{"compound": "wurtzite gallium nitride", "system": "substitutional copper impurity at the gallium site (Cu_Ga), charge 0, spin 1, about Cs symmetry, nucleus: Ga with 4 N at 1.94 to 1.96 Å, 3.19 Å from the atom with the most spin, mean of 2 alike", "method": "PBEsol on HSE06 geometries", "nuclear quadrupole coupling constant (NQCC) of gallium-69 [MHz]": 5.72, "atomic spin population (Voronoi partitioning) [electrons]": 0.003}